Simulation summary

PBEsol run on HfO2: monoclinic HfO2 with 2 C and 1 N added, and 1 O removed, in charge state +1, structure 916b61 finished: total energy change from the initial state = -0.99 eV
PBEsol run on Si: the Si(001) surface with 1 Al and 3 H added, structure 2608ea finished: total energy change from the initial state = 0.63 eV
PBEsol run on SiC: 4H-SiC with 2 C added, structure a41706 finished: total energy change from the initial state = 0.23 eV
PBEsol run on Ge: germanium with 2 C and 1 P added, and 4 Ge removed, in charge state +1, structure 2e04db finished: total energy change from the initial state = -0.08 eV
PBEsol run on Al2O3: α-Al2O3 with 1 C, 2 O and 2 H added, and 1 Al removed, in charge state −1, structure befdd2 finished: total energy change from the initial state = -2.45 eV
PBEsol run on MoS2: monolayer MoS2 with 1 C and 1 H added, and 3 S removed, structure f3ffe8 finished: total energy change from the initial state = 0.36 eV
PBEsol run on GaN: GaN with 1 C, 1 Ga and 1 O added, and 2 N removed, in charge state +1, structure e2a9e6 finished: total energy change from the initial state = -0.18 eV